Computed values

Crystal	Case	Method	Remark	Result
clean Si(100)-p(2×2) with buckled dimers	band of the twist of CH2 bonded to C and N (mixed with the wag of CH2 bonded to C and N; 4 modes per cell) at the reacting site after the step Hf(NEtMe)4 → Hf(NEtMe)3* + NEtMe*, supercell cross-section 1.2 nm²	r2SCAN+rVV10	the product may have lower forms	mean harmonic wavenumber weighted by IR intensity 1327 cm⁻¹
α-cristobalite SiO2(101) with 4.9 single silanols per nm²	band of the bend of OH bonded to Hf (2 modes per cell) at the reacting site before the step Hf-O-H* + SiH3(NiPr2) → Hf-O-SiH3* + HNiPr2 (earlier: HfCl4 binds at O-H and loses Cl as HCl, then H2O replaces the grafted group's Cl with OH, releasing HCl (three times)), 1.6 nm² cell	r2SCAN+rVV10	such values missed their lab check in r2SCAN+rVV10; less sure, as it couples to atoms that were held	mean harmonic wavenumber weighted by IR intensity 645 cm⁻¹; harmonic frequency ω of the deuterated analog (D for H) 480 cm⁻¹